{"compound": "AlTiN₂", "space_group": "I4₁/amd", "system": "P at a vacancy trap on the Ti sublattice", "method": "PBEsol on rescaled r2SCAN geometries", "remark": "not checked against measurements; the small cell strains the interstitial, raising its energy; the lone vacancy reconstructs, with one Al atom moved from its own site to a site of Ti", "log10 of the vacancies per host atom needed to trap half of the P (100 °C)": -62.3, "log10 of the vacancies per host atom needed to trap half of the P (400 °C)": -34.7, "log10 of the vacancies per host atom needed to trap half of the P (800 °C)": -21.9}
{"compound": "the reaction Al(acac)Cl* → Al(acac)* + Cl* on Al/Ru-terminated RuAl(110)", "system": "acac: acetylacetonate", "method": "optB88-vdW//rev-vdW-DF2", "remark": "this method puts whole depositions too far uphill", "reaction energy (each species adsorbed separately) [eV]": 0.42}
{"compound": "gaseous As(iPr)3⁺", "system": "doublet, cation of: triisopropylarsine", "method": "ωB97X-D3(BJ)", "zero-point energy [eV]": 7.749}
{"compound": "θ-Al₂O₃", "space_group": "C2/m", "system": "v_O center, on the O site with 3 Al neighbours at a mean 1.79 Å, net spin 1 μB at charge +1 and 0 μB at charge 0, in a metastable form at charge +1", "method": "r2SCAN + one-dimensional multiphonon theory with HSE06 coupling", "remark": "one charge is never the lowest (negative U); from an extrapolated curve; such values missed their lab check badly, and real capture can be far faster", "direct multiphonon capture cross-section at 300 K (hole capture at charge 0) [cm²]": 1.8e-15}
{"compound": "NH₂/NH-terminated β-Si₃N₄(0001) (6.0 NH₂ nm⁻², 6.0 NH nm⁻²)", "system": "band of the N-H stretch of hydrogen-bonded NH bonded to two Si (one mode per cell) at the reacting site after the step N-H* + Si(nPr)(OMe)3 → N-Si(nPr)(OMe)2* + MeOH, 1.5 nm² cell", "method": "rev-vdW-DF2", "remark": "the product may have lower forms", "mean length of the stretching bonds [Å]": 1.038}
{"compound": "gas-phase dissociation Cu(acac)(C2Me2) → Cu(C2Me2) + acac", "system": "C2Me2: 2-butyne, acac: acetylacetonato", "method": "PBE0-D3(BJ)//ωB97X-D3(BJ)", "remark": "not checked against measurements", "bond dissociation energy at 0 K [eV]": 4.49}
{"compound": "amorphous SiOCN with 11% H (modelled as Si40O40N18C10H14)", "system": "reaction Si-N + CH3OH → Si-OCH3 + H-N of one molecule with one Si-N bond, at one 1.74 Å bond picked for a low transition state, with the attacked Si bonded to 1 O and 3 N, and the leaving N to 3 Si at angles of 110° and 115° to the bond", "method": "r2SCAN+rVV10", "remark": "the glass is a bond-switching model; the attacked bond doesn't fully break", "zero-point correction to the transition-state energy (relative to the free gas and the empty glass) [eV]": -0.07, "zero-point correction to the reaction energy (from the free gas and the empty glass) [eV]": 0.06}
{"compound": "HfO₂(-111) (monoclinic, clean surface)", "system": "surface O atom (bonded to 2 Hf, and to Al of the adsorbate; level with the adsorbate-free surface's top heavy atom) beside intact adsorbed AlCl3, coverage 0.76 per nm²", "method": "r2SCAN on r2SCAN+rVV10 geometries", "Bader charge of O (ground state) [e]": -1.45, "Bader charge of O (with the core hole, counting its charge) [e]": -0.85}
{"compound": "interstitial N in the subsurface region of the Si-terminated C49 TiSi₂(021) surface", "system": "axes a < c < b, 1.2 N atoms/nm², most stable site up to 2.37 Å deep", "method": "rev-vdW-DF2", "remark": "this method missed its lab check on pure metals; the real surface would probably be partly covered by its own adatoms", "absorption energy (N taken from gaseous NH3 minus 3/2 H2, negative if exothermic) [eV]": 1.11, "energy relative to N on the surface [eV]": 1.59}
{"compound": "gaseous Te(tBu)2", "system": "name: bis(tert-butyl)tellurium", "method": "G0W0@ωB97X-D3(BJ)//ωB97X-D3(BJ)", "remark": "not checked against measurements", "binding energy of occupied level 14 (counted from the highest, with levels of like energy grouped) [eV]": 18.1, "binding energy of occupied level 15 (counted from the highest, with levels of like energy grouped) [eV]": 19.7, "binding energy of occupied level 16 (counted from the highest, with levels of like energy grouped) [eV]": 22.3, "binding energy of occupied level 17 (counted from the highest, with levels of like energy grouped) [eV]": 25.4}
{"compound": "amorphous indium tin oxide (In:Sn = 9:1 in atomic ratio) with interstitial hydrogen", "system": "153-atom sample no. 1", "method": "hybrid DFT (HSE06)", "remark": "a learned potential made the glass; not checked against measurements; the RPA puts such levels lower in energy", "transition level below conduction band (+1/-1, between each charge's most stable site, counting only the hydride at -1) [eV]": -1.65, "transition level below conduction band (+1/-1, between each charge's most stable site) [eV]": -1.24}
{"compound": "AlN", "system": "Be_Al-Sc_Al, charge 0, spin 1/2, about C1 symmetry, nucleus: Sc with 4 N at 2.04 to 2.08 Å, part of the defect, 3.78 Å from the atom with the most spin", "method": "PBEsol on HSE06 geometries", "remark": "not checked against measurements", "quadrupole coupling eQVzz/h of ⁴⁵Sc [MHz]": -10.8}
{"compound": "NiSi", "space_group": "Pnma", "system": "Al–Al solute pair (both atoms on Si lattice sites), MnP type structure, 96-site supercell, 3.85 Å apart, on lattice sites 3.80 Å apart, sharing 2 host neighbours", "method": "PBEsol on rescaled r2SCAN geometries", "remark": "not checked against measurements", "binding energy (positive if they attract) [eV]": -0.039}
{"compound": "antiferrodistortive TiSrO₃", "system": "Al_Ti-Hᵢ, charge 0, C1 but nearly Cs symmetry, local vibrational mode: the 3rd highest of 3, a bend or wag of H across its bond to O", "method": "HSE06 at r2SCAN's lattice", "remark": "the perfect host has unstable modes in r2SCAN; may lie within the host's longitudinal optical band", "harmonic wavenumber [cm-1]": 885}
{"compound": "I-covered Ti(0001) (3.4 I atoms per nm² on the terrace)", "system": "etch step *TiI + *I → TiI2(g) (the Ti is an adatom, and takes I from the terrace), 1.19 nm² cell", "method": "rev-vdW-DF2//r2SCAN+rVV10", "remark": "not checked against measurements; its electronic state is in doubt; r2SCAN+rVV10's magnetism here may be an artefact", "reaction energy (to the adsorbed product in its lowest form found) [eV]": -0.22}
{"compound": "the gas-phase ion-pair formation e⁻ + Mo(NtBu)2(NMe2)2 → Mo(NtBu)2(NMe2)⁻ + NMe2⁺ (rearranged) + e⁻", "method": "B2GP-PLYP-D3(BJ)//ωB97X-D3(BJ)", "remark": "not checked against measurements", "thermochemical threshold energy at 0 K [eV]": 8.14}
{"compound": "single carbon atom on a suspended single-layer 1H-MoS₂ membrane with one sulfur atom missing from its upper side", "system": "where it lands from below", "method": "r2SCAN+rVV10", "remark": "bonds of the sheet break open", "height above the sheet's mid-plane [Å]": -1.44, "Bader charge of C [e]": -0.53, "magnetic moment in the PAW sphere of C [μB]": 0.00, "shortest distance from the guest C to the sheet's S [Å]": 1.78, "shortest distance from the guest C to the sheet's Mo [Å]": 2.00, "largest displacement of an atom of the sheet [Å]": 0.68}
{"compound": "CH₃CHI adsorbed on CH₂CHCH₂-precovered Ir(111) with 2.9 CH₂CHCH₂ per nm²", "system": "1.03 nm² cell", "method": "rev-vdW-DF2", "shortest bond from adsorbate C to surface Ir [Å]": 2.04, "shortest bond from adsorbate I to surface Ir [Å]": 2.68, "C-H bond length within the adsorbate [Å]": 1.10, "C-C bond length within the adsorbate [Å]": 1.51, "C-I bond length within the adsorbate [Å]": 2.29}
{"compound": "amorphous In-Ga-Zn oxide (In:Ga:Zn = 3:1:2)", "system": "In atom (bonded to 5 O and 1 H; to 6 O without the defect; 2.25 Å from the defect) at an O vacancy holding two H (charge +2; as one H on metal and a hydroxyl; the missing O was bonded to 4 In; nearest metals In at 2.1 Å, In at 2.3 Å, In at 2.3 Å, In at 2.6 Å and Ga at 3.5 Å)", "method": "LAK on r2SCAN geometries", "remark": "such values missed their lab check, which had only other elements; a learned potential made the glass", "quadrupole coupling C_Q of ¹¹⁵In [MHz]": 133}
{"compound": "the reaction SiH(CH3)3* → Si(CH3)3* + H* on Ni(111)", "method": "optB88-vdW//rev-vdW-DF2", "remark": "not checked against measurements", "reaction energy (each species adsorbed separately) [eV]": -0.92}
{"compound": "the reaction Nb(CH3)3Cl2* → Nb(CH3)2Cl2* + CH3* on Si-terminated NbSi2(10-12) precovered with 9.8 H per nm²", "system": "1.53 nm² cell", "method": "harmonic transition-state theory on rev-vdW-DF2", "remark": "this method missed its lab check on clean surfaces' barriers; the layer rearranges into a higher form than its reference, and a lower one may exist; may be too fast, as any rise to the separated fragments isn't counted", "log10 of the forward rate constant in s⁻¹ (200 °C)": 11.4, "log10 of the forward rate constant in s⁻¹ (300 °C)": 11.7, "log10 of the forward rate constant in s⁻¹ (400 °C)": 12.0, "log10 of the reaction probability per collision from the gas (300 °C, if the layer doesn't block it)": -1.1}
{"compound": "Ga7AlAs8", "space_group": "F-43m", "system": "interstitial Na, an ordered alloy", "method": "DD-RSH-CAM + a hydrogenic model with r2SCAN's band mass", "remark": "a lower state may be missing; spin-orbit coupling matters here, and is left out; this method missed its lab check", "transition level above valence band (+1/0) [eV]": 1.71, "transition level below conduction band (+1/0) [eV]": 0.00}
{"compound": "amorphous In-Ga-Zn-O (In:Ga:Zn = 3:1:1)", "system": "In atom (with a share of the trapped electrons; neighbours O at 2.13, 2.19, 2.21 and 2.24 Å; nearest metal In at 2.80 Å; 3.03 Å from the defect) at interstitial H (charge -1; as a hydroxyl; nearest metals Zn at 2.3 Å, In at 2.4 Å, In at 2.5 Å, In at 3.0 Å and In at 3.2 Å)", "method": "DFT (r2SCAN)", "remark": "not checked against measurements; a learned potential made the glass; it may ionize in a larger cell; metals trap two of the electrons, and in HSE06 such forms are almost never as stable as charge +1; without the cell's charged background, about 0.2 eV higher per unit of positive charge; with the core hole its sign may differ", "initial-state In 1s binding-energy shift (relative to its element's mean in the defect-free film) [eV]": 0.45, "initial-state In 1s binding-energy shift (relative to the same atom without the defect) [eV]": 0.13}
{"compound": "TiN", "space_group": "Fm-3m", "system": "Hf diffusing by the vacancy mechanism, on Ti's site, paired with a vacancy of Ti", "method": "DFT (r2SCAN)", "remark": "not checked against measurements; activation energies built on it missed their lab check", "migration barrier (in all three dimensions) [eV]": 4.73, "top of the highest hop in which the guest moves (above the lowest guest-vacancy pair) [eV]": 4.73}